[r2SCAN meta-GGA] LaPt2Ga in R-3m: formation energy per atom = -1.08 eV per atom
[PET-MAD-S 1.6 (machine-learned potential)] Li2PbS3 in Imm2: formation energy per atom = -0.88 eV per atom